At the r2SCAN+rVV10 level, the reaction O-H* + MoO2Cl2 → O-MoOCl2(OH)* on amorphous TiO2 surface with an OH density of 4.1 nm⁻² (lateral cell area: 1.46 nm²) (remark: not checked against measurements; one patch of a glass that a learned potential made) shows a reaction energy (from the separated reactants to the adsorbed products) of -1.22 eV.
According to r2SCAN meta-GGA, an O atom (bonded to 4 In; 3.56 Å from the defect) at interstitial H (charge -1; as H on metal; nearest metals In at 1.9 Å, In at 2.3 Å, In at 2.9 Å, Ga at 3.1 Å and Ga at 3.4 Å) in amorphous indium gallium zinc oxide with an atomic ratio of In:Ga:Zn = 10:1:1 (remark: not checked against measurements; a learned potential made the glass; usually not the lowest form at this charge; without the cell's charged background, about 0.2 eV higher per unit of positive charge; with the core hole its sign may differ) has an initial-state O 1s binding-energy shift (relative to its element's mean in the defect-free film) of 0.08 eV and an initial-state O 1s binding-energy shift (relative to the same atom without the defect) of 0.04 eV.
At the r2SCAN meta-GGA level, SnO2 (P42/mnm) with Ti on 6.25% of the Sn sites (1.7×10²¹ cm⁻³) (periodic array of neutral dopants, at the undoped r2SCAN lattice) (remark: not checked against measurements) shows a mean linear lattice strain if the cell were freed of -0.276 %, a lattice strain along c if the cell were freed of -0.417 %, a lattice strain perpendicular to c if the cell were freed of -0.205 %, a linear lattice strain per dopant density of -1.60 Å³ and a calculated change in the band gap from the dopants' lattice strain alone of 0.102 eV.
According to r2SCAN+rVV10, the etch step (*O)3Ge(OH) + HF(g) + H2O(g) → (*O)3GeF + H2O(g) + H2O(g) (HF replacing OH, with H2O as the proton's relay; Ge in place of the reacting Si atom) on α-cristobalite SiO2(101) slab terminated by 4.9 single Si–OH groups per nm² of surface (periodic slab with a lateral area of 1.63 nm²) has a length of the new Ge-F bond in the product of 1.71 Å.